[r2SCAN meta-GGA] a-GaZnO (Ga:Zn = 5:1), 102 O atoms, defect-free, quenched sample 6 (remark: not checked against measurements; a learned potential made the glass): σ of the initial-state O 1s CLS over atoms = 0.44 eV, minimum initial-state O 1s binding energy shift relative to the mean = -1.05 eV, max. initial-state O 1s BE shift (vs. the mean of these O atoms) = 1.24 eV